DFT results

crystal; symmetry; system; functional; remark; result
ZnCoZrSc; P4mm; +4.5% shear deformation between [001] and [100]; r2SCAN; -; "mean carrier speed at the Fermi energy 3.022 10⁵ m/s; DOS spin polarization near E_F 0.21 %; ΔE vs. the undeformed cell 7.493 meV atom⁻¹; stress in shear 3.074 GPa"
ordered BaSi0.5Ge0.5; Amm2; -; PBEsol; doubtful; mean carrier speed at the Fermi energy 2.850 10⁵ m/s
CaCu2Sn; R-3m; -; r2SCAN; doubtful; mean carrier speed at the Fermi energy 8.308 10⁵ m/s
L10 AuCu; P4/mmm; -2.4% uniaxial strain along [001]; N12; doubtful; mean carrier speed at the Fermi energy 9.963 10⁵ m/s